First-principles data

The (01-12) surface of Ga3AsS3 (R3m) was studied in r2SCAN+rVV10 (remark: may be polar), where its surface energy equals 0.79 J/m2.
Within r²SCAN, Ti3NbN4 (No. 194) is found to have a phonon-limited resistivity at 300 K of 51.6 μΩ cm.
A (10-14) slab of ordered Sb2Se2.5S0.5 (No. 166) was studied in r2SCAN+rVV10, where its surface energy equals 0.39 J/m2.
Within HSE, rocksalt PbTe (No. 225) is found to have a least vertical distance from the holes' band to the next, near its edge, in HSE06 of 0.84 eV.
ZnTeO3 (No. 62) was studied in r2SCANh, where its electronic permittivity equals 4.64, its lowest optical vibration at Γ equals -24 cm⁻¹ and its highest vibration at Γ, with the longitudinal shift equals 762 cm⁻¹.
Within r2SCAN+rVV10, CsTlSn2S3 (No. 5) is found to have a volume of 30.9 Å³/atom.
TlTa3O8F2 (Cmmm) was studied in HSE, where its computed least direct gap equals 1.96 eV, its density equals 7.83 g/cm³ and its energy above competing phases equals 155 meV/atom.
Mg3Zr12N16 (No. 229) was studied in r2SCAN, for the best-conducting or the mean polarisation, where its energy of the lowest plasmon for the best-conducting or the mean polarisation equals 1.92 eV.
Sb4As2Te3 (P-3m1) was studied in r2SCAN+D4, where its shear modulus equals 25 GPa and its Young's modulus equals 61 GPa.
Within Boltzmann equation in r2SCAN, Li3Nd2BiTe2O12 (I41/acd) (temperature: 300) is found to have a mean lattice thermal conductivity at 300 K by the Boltzmann equation in r2SCAN of 2.55 W/(m K), a lattice thermal conductivity in its worst direction at 300 K by the Boltzmann equation in r2SCAN of 2.52 W/(m K), a ratio of the best direction's lattice thermal conductivity to the worst's at 300 K by the Boltzmann equation in r2SCAN of 1.04, a mean width of the phonons, as a share of their frequency, in r2SCAN at 300 K of 2.7 % and a share of the lattice thermal conductivity that is tunnelling between modes in r2SCAN at 300 K of 25 %.
KAl3SnP4 (No. 186) was studied in HSE, where its computed band gap equals 1.52 eV.
AgIn2SbTe2 (No. 119) was studied in r2SCAN+rVV10, where its density equals 5.84 g/cm³, its energy above competing phases equals 17 meV/atom and its cohesive energy equals 2.99 eV/atom.
Within GGA-PBEsol, a (0001) slab of La3GaO6 (No. 148) is found to have a surface energy of 0.85 J/m2.
CaBi3Ge3Sb5O24 (No. 143) was studied in HSE, where its computed least direct gap equals 3.88 eV.
The (010) surface of AgSi2P3 (Cmc21) was studied in r²SCAN (remark: perhaps lowered by a distortion), where its surface energy equals 0.71 J/m2.
Cu3Sn2Ge3P6 (I-43m) (temperature: 600, bands: hse06, carriers: electrons, doping: 19) was studied in AMSET without the carriers' screening of phonons (r2SCAN's bands fitted to HSE06's, with spin-orbit coupling), where its Seebeck coefficient with 10¹⁹ electrons per cm³ at 600 K by AMSET equals -413 μV/K, its peak power factor with electrons at 600 K by AMSET equals 137.1 μW/(cm K²), its peak power factor with electrons at 600 K by AMSET along the best axis equals 137.1 μW/(cm K²), its ratio of the best axis's peak power factor with electrons at 600 K by AMSET to the worst axis's at that doping equals 1.0 and its peak figure of merit with electrons at 600 K for an assumed lattice equals 2.86.
Na6Cu3Ti2GeO12 (No. 12) was studied in r2SCAN+U, where its volume equals 10.5 Å³/atom.
A (211) slab of Y4Si3 (No. 220) was studied in r²SCAN, where its surface energy equals 1.34 J/m2.
Within r²SCAN, In2Ga2AsP3 (No. 5) is found to have a bulk modulus of 74 GPa.
A (20-21) slab of TiNbN2 (No. 194) was studied in r²SCAN, where its surface energy equals 2.12 J/m2.
Within HSE, NaAg2Be4Al3O10 (No. 166) is found to have a computed least direct gap of 4.26 eV.
Pb2PoTe (Fd-3m) (temperature: 300, bands: hse06, carriers: holes, doping: 19) was studied in AMSET without the carriers' screening of phonons (r2SCAN's bands fitted to HSE06's, with spin-orbit coupling), where its share of polar phonons in the pure crystal's scattering of holes at 300 K equals 92 %, its rate at which polar phonons scatter holes in the pure crystal at 300 K equals 30.4 per ps, its conductivity with 10¹⁹ holes per cm³ at 300 K by AMSET equals 771 S/cm and its Seebeck coefficient with 10¹⁹ holes per cm³ at 300 K by AMSET equals 311 μV/K.
Cu2TiSe3 (Pmmn) was studied in r2SCAN+rVV10, where its bulk modulus equals 29 GPa.
Na3Fe2CoAs3 (No. 59) was studied in r²SCAN, where its net magnetic moment equals 0.00 μB/atom.